DFT results

Calculations on Co8 Ta1 Y3 in R3m with mBEEF yield a net spin moment of 0.56 μB per atom.